DFT results

| formula | symmetry | system | method | remark | result |
|---|---|---|---|---|---|
| Pb$_{2}$S$_{2}$SnTe | P$\bar{3}$m1, No. 164 | - | PET-OMat-S (machine-learned potential) | - | lowest optical phonon frequency at Γ (imaginary shown as negative) -42.24 cm^-1 |
| CrCu$_{8}$ | I4/mmm, No. 139 | (001) face, 3.6 Å thick film | GGA-PBEsol | - | work function φ 4.68 eV |
| MoRh$_{3}$Zn$_{2}$ | P4/mmm, No. 123 | (101) face, 8.2 Å thick film | WC | - | density of states N(E) averaged over approximately E$_{F}$ ± 0.2 eV 0.787 states/eV per atom |
| MoW | P4/nmm, No. 129 | - | HSE | - | density of states N(E) averaged over approximately E$_{F}$ ± 0.4 eV 0.388 states/eV per atom |
| La$_{2}$PSb$_{2}$Sc$_{2}$ | I4/mmm, No. 139 | (100) face, 4.8 Å thick film | r2SCAN+SOC | doubtful: it includes the strain energy of another functional's geometry | surface energy σ 0.79 J/m^2 |
| minium (O$_{4}$Pb$_{3}$) | - | Tl$_{\mathrm{Pb}}$ defect (3-fold site), sublattice concentration 1/12 | HSE | - | energy of substitution 1.89 eV |
| TiNbCo2Cu | Pmc21 | - | GGA-PBEsol | - | formation energy -0.16 eV/atom |
| ScInTe2 | R3m | neutral H interstitial, 28-atom cell, from the pure elements | r2SCAN+SOC | doubtful: it includes the strain energy of another functional's geometry | defect formation enthalpy ΔH$_{f}$ 0.36 eV |
| Ba$_{3}$O$_{9}$Pb$_{2}$Sc | P$\bar{3}$m1, No. 164 | neutral V$_{\mathrm{Ba}}$ defect (site 2 of 2), 30-atom supercell | GGA-PBEsol | - | density of states N(E) averaged over approximately E$_{F}$ ± 0.4 eV 0.852 states/eV per atom |
| L12 Al$_{3}$Ti | - | Ag$_{\mathrm{Ti}}$ defect, sublattice concentration 1/8 | r²SCAN | - | density of states N(E) averaged over approximately E$_{F}$ ± 0.4 eV 0.461 states/eV per atom |
| F$_{6}$MgNaRb$_{2}$ | I4/mmm, No. 139 | Cs$_{\mathrm{Rb}}$ defect, sublattice concentration 1/6 | DFT-LDA | doubtful: it includes the strain energy of another functional's geometry | energy of substitution -0.12 eV |
| Cd$_{3}$Hg$_{2}$Se$_{2}$Te$_{3}$ | Cm, No. 8 | - | GGA-PBEsol | - | lowest optical phonon frequency at Γ (imaginary shown as negative) 22.88 cm^-1 |
| BeCd$_{2}$MgTe$_{4}$ | Cm, No. 8 | (010) face, 8.8 Å thick film | MS1 | - | electron affinity 3.34 eV |
| Mo$_{2}$O$_{6}$U | C2/m, No. 12 | - | r²SCAN | doubtful | density of states N(E) averaged over approximately E$_{F}$ ± 0.4 eV 0.290 states/eV per atom; spin polarization ratio near the Fermi energy 72.43 % |
| Hf7C3 | R-3m | Sc substituting for Hf (site 2 of 4), 1 in 28 | GGA-PBEsol | - | density of states N(E) averaged over approximately E$_{F}$ ± 0.4 eV 0.598 states/eV per atom |
| CrRh | P4/mmm, No. 123 | (110) face, 5.5 Å thick film | HISS | - | density of states N(E) averaged over approximately E$_{F}$ ± 0.2 eV 0.434 states/eV per atom; spin polarization ratio near the Fermi energy 57.33 %; max. atomic spin moment m$_{s}$ 3.952 μ_B |